DFT results

orthorhombic Zn3S2Se (space group Imm2), -2% (010) biaxial strain / revPBE / energy relative to the unstrained cell: 6.003 meV/atom / mean in-plane stress, positive in tension: -2.322 GPa
orthorhombic Nb3WO8 (space group Cmmm), +0.75% (100) biaxial strain / CHGNet 0.3.0 (machine-learned potential) (remark: doubtful: it relaxed to a cell whose proportions differ from the given one's by over 8%) / energy relative to the unstrained cell: 1.413 meV/atom / mean in-plane stress, positive in tension: 2.325 GPa
LaCuOSe (space group P4/nmm), -1% biaxial strain in the (001) plane / PET-OMAD-S (machine-learned potential) / energy relative to the unstrained cell: 1.487 meV/atom / mean in-plane stress, positive in tension: -1.375 GPa
tetragonal ordered Hf0.5Ti0.5N (space group P4/mmm), -1% (001) biaxial strain / PET-OMAD-S (machine-learned potential) / energy relative to the unstrained cell: 4.475 meV/atom / mean in-plane stress, positive in tension: -6.979 GPa
hexagonal WS2 (space group P63/mmc), ε_biax = +2.4% in the (0001) plane, all other strains zero / PBE+D3(BJ) / energy relative to the unstrained cell: 17.86 meV/atom / mean in-plane stress, positive in tension: 6.685 GPa
cubic perovskite SrNbO3 (space group Pm-3m), -1.2% biaxial strain in the (001) plane / WC (remark: doubtful: it includes the strain energy of another functional's geometry) / energy relative to the unstrained cell: -3.040 meV/atom
monoclinic ordered NiSi0.75Ge0.25 (space group Pm), -0.75% (010) biaxial strain / PET-OMat-S (machine-learned potential) / energy relative to the unstrained cell: 0.319 meV/atom / mean in-plane stress, positive in tension: -0.541 GPa
trigonal MgCdZnO3 (space group P3m1), ε_biax = -3% in the (0001) plane, all other strains zero / PET-OMat-S (machine-learned potential) / energy relative to the unstrained cell: 22.38 meV/atom / mean in-plane stress, positive in tension: -11.50 GPa
MoTe2, isolated sheet, uniaxial ΔL/L0 = +2% along the in-plane direction orthogonal to a shortest lattice vector / PBE / energy relative to the unstrained cell: 3.255 meV/atom / uniaxial stress, positive in tension: 1.207 N/m
rhombohedral Sb2Te3 (space group R-3m), ε_biax = +2% in the (0001) plane, all other strains zero / PET-OMat-S+D3(BJ) (machine-learned potential) / energy relative to the unstrained cell: 5.603 meV/atom / mean in-plane stress, positive in tension: 1.409 GPa
TiSn2S4Se2 (space group P3m1), +2.25% shear strain between [1-100] and [0001] / PET-MAD-S 1.6+D3(BJ) (machine-learned potential) / energy relative to the unstrained cell: 0.354 meV/atom / shear stress: 0.236 GPa
rhombohedral Zn3InAlO6 (space group R3m), +1% [0001] uniaxial strain / PBEsol / energy relative to the unstrained cell: 0.710 meV/atom / uniaxial stress, positive in tension: 2.007 GPa
orthorhombic K2S3 (space group Cmc21), +1.5% (001) biaxial strain / WC / energy relative to the unstrained cell: 1.522 meV/atom / mean in-plane stress, positive in tension: 0.607 GPa
LuTa3O9 (space group P21/m), -0.75% biaxial strain in the (100) plane / PBEsol / energy relative to the unstrained cell: 1.503 meV/atom / mean in-plane stress, positive in tension: -2.345 GPa
Pb2Sn2S3Se (space group R3m), +1.8% shear strain between [0001] and [1-100] / PBE / energy relative to the unstrained cell: 0.549 meV/atom / shear stress: 0.472 GPa
InGa2Al3N6 (space group P3m1), -0.8% biaxial strain in the (11-20) plane / PBEsol / energy relative to the unstrained cell: 1.757 meV/atom / mean in-plane stress, positive in tension: -2.910 GPa
hexagonal VMoN2 (space group P-6m2), +0.5% [11-20] uniaxial strain / MACE-MPA-0 (machine-learned potential) / energy relative to the unstrained cell: 0.274 meV/atom / uniaxial stress, positive in tension: 1.934 GPa
cubic TlO4Cl (space group F-43m), ε_biax = +3% in the (001) plane, all other strains zero / LDA / energy relative to the unstrained cell: 5.539 meV/atom / mean in-plane stress, positive in tension: 1.630 GPa
Ga2AlPAs2 (space group P3m1), +1.5% biaxial strain in the (11-20) plane / MACE-MPA-0 (machine-learned potential) / energy relative to the unstrained cell: 4.619 meV/atom / mean in-plane stress, positive in tension: 2.144 GPa
rock-salt AgCl (space group Fm-3m), +3% biaxial strain in the (110) plane / PBE+D3(BJ) / energy relative to the unstrained cell: 4.381 meV/atom / mean in-plane stress, positive in tension: 1.119 GPa
orthorhombic BaPbTi2O6 (space group Imm2), -0.5% (001) biaxial strain / r2SCAN / energy relative to the unstrained cell: 0.659 meV/atom / mean in-plane stress, positive in tension: -1.688 GPa
zinc-blende CdTe, ε_biax = -3% in the (001) plane, all other strains zero / PW91 / energy relative to the unstrained cell: 16.72 meV/atom / mean in-plane stress, positive in tension: -2.585 GPa
TiSiO4 (space group Cmmm), +1% biaxial strain in the (001) plane, other dimensions held / rigid-ion Morse (force field) / energy relative to the unstrained cell: 3.292 meV/atom / mean in-plane stress, positive in tension: 5.457 GPa
Hf2W2N5 (space group C2/m), +4.5% biaxial strain in the (001) plane, other dimensions held / PET-OMat-S (machine-learned potential) / energy relative to the unstrained cell: 74.64 meV/atom / mean in-plane stress, positive in tension: 20.09 GPa